Calculated properties

| compound | symmetry | case | functional | remark | result | experiment |
|---|---|---|---|---|---|---|
| cadmium(II) chloride | R-3m, No. 166 | sheet, 2 monolayers | HSE06@PBE | - | electron affinity 3.86 eV | - |
| LiTa2S4 | P-3m1 | - | DFT (LDA) | doubtful: it includes the strain energy of another functional's geometry | formation energy -1.40 eV/atom | - |
| MoSi3C4 | P3m1 | (11-20) surface, 7.8 Å film | DFT-PBE | - | mean distance to the nearest neighbour 1.862 Å; distance between the film's outermost nuclei 6.537 Å; shortest distance between two atoms 1.767 Å | - |
| ordered AlP0.5As0.5 | P3m1, No. 156 | neutral arsenic on the phosphorus site (AsP), biaxial ε_∥ = +1.2% on (0001), 36 atoms/cell | DFT-PBE | - | mean outward shift of the defect site's first shell of neighbours 0.065 Å; largest shift of a host atom 0.073 Å | - |
| rock-salt lead(II) telluride(110) slab | - | 13.6 Å thick film | revPBE | - | calculated smallest direct gap 0.846 eV | bulk PbTe (rocksalt, Fm-3m): smallest direct gap = 0.32 eV (300 K, direct) |
| Sc6GaTe2 | P-62m, No. 189 | neutral scandium monovacancy (VSc) (12-fold site), 27-atom supercell, referenced to the pure elements | DFT-r2SCAN | doubtful: it includes the strain energy of another functional's geometry | formation energy 1.33 eV | - |
| GaAl2N2As(100) slab | I-4m2, No. 119 | 6.8 Å thick film | DFT (LDA) | - | work function 3.88 eV | - |
| MgCuO2(100) slab | Pmn2_1, No. 31 | 6.6 Å thick film | DFT-PBE | - | electron affinity 5.14 eV | - |